SnSSe (P2/m); PBE+D3(BJ) (remark: without LO-TO splitting); ω_max(Γ) 303 1/cm
LiSbS2 (R-3m), on the lattice of LiSbSe2; PBEsol (remark: without LO-TO splitting); ω_max(Γ) 248 1/cm
SnSiO4 (Cmmm), +2.25% shear strain between [001] and [010]; PBEsol (remark: without LO-TO splitting); ω_max(Γ) 826 1/cm
InScSTe2, atomically thin sheet; PET-OMAD-S (machine-learned potential) (remark: without LO-TO splitting); ω_max(Γ) 276 1/cm
ordered In0.25Ga0.5Al0.25Sb (Cm); PET-OMat-S (machine-learned potential) (remark: without LO-TO splitting); ω_max(Γ) 298 1/cm
GeSc2Te4, atomically thin sheet; PBE (remark: without LO-TO splitting); ω_max(Γ) 237 1/cm
palladium cobalt silicide (PdCoSi4) (P4/mmm), +2.25% biaxial strain in the (001) plane; r2SCAN (remark: without LO-TO splitting); ω_max(Γ) 404 1/cm
tungsten telluride, atomically thin sheet; PBE (remark: without LO-TO splitting); ω_max(Γ) 240 1/cm